DFT results

intermetallic V$_2$NbIr$_3$ in P4/mmm by vdW-DF-C09 => volume per atom 14.2 Å3/atom
NiCuAg in Imma, at 4.5 GPa by PBEsol => volume per atom 12.5 Å3/atom
Al2P4N3As3 in Amm2 by BEEF-vdW => volume per atom 18.6 Å3/atom
Y$_3$PdNiCuSi$_3$ in P-6, biaxially strained by +1.2% in the (0001) plane by PBEsol => volume per atom 17.4 Å3/atom